Task: estimate the rev-vdW-DF2 result for Ti(N(CH3)2)2(NH3)Cp adsorbed on N/Ti-terminated TiN(100).
Answer: shortest Ti-N distance (adsorbate Ti, surface N) 2.08 Å, shortest bond from adsorbate Ti to surface Ti 2.91 Å, shortest N-Ti distance (adsorbate N, surface Ti) 2.22 Å, maximum Ti-N bond length within the adsorbate 2.27 Å, maximum C-N bond length within the adsorbate 1.47 Å and maximum Ti-C bond length within the adsorbate 2.57 Å